Mg3TaRh4 [Pmmm]; r2SCAN meta-GGA; ω_max(Γ) without LO-TO splitting: 329 cm^-1; lowest optic-mode frequency ω_opt,min: 79 cm^-1; RMS phonon frequency: 202 cm^-1
rock-salt zirconium nitride; DFT (PBEsol); mass per unit volume: 7.41 g/cm^3; decomposition energy (negative if stable): -97 meV/atom; DOS at the Fermi level: 0.33 per eV per atom; vs measured: density 7.32 g/cm³ (fcc)
BaMg5Ga3 [Cmcm]; r2SCAN meta-GGA; bulk elastic modulus: 41 GPa
germanium, gap: own, wavelength: 193, period: 100, width: 30, height: 150; r2SCAN with the gap of VASP's r2SCAN+rVV10, with independent particles; 193 nm refractive index (RI) of the film: 0.92; thin-film extinction coefficient (k) at λ = 193 nm: 2.68
Cs2Mg2W3O12 (1 0 0) surface [P213]; r2SCAN meta-GGA; E_surf: 0.49 J/m2
Th2Cu2Sn [Cmmm]; the bands' velocities (r2SCAN, with PBEsol's spin-orbit correction); Drude plasma energy at the r2SCAN level, with any correction for the spin-orbit interaction: 3.50 eV
Y3Au4Zn2 (1 0 0) surface [Amm2]; r2SCAN+rVV10; E_surf: 1.46 J/m2
YTe5 [Cmcm]; r2SCAN+D4; mass per unit volume: 5.51 g/cm^3; decomposition energy (negative if stable): 91 meV/atom; DOS at the Fermi level: 0.27 per eV per atom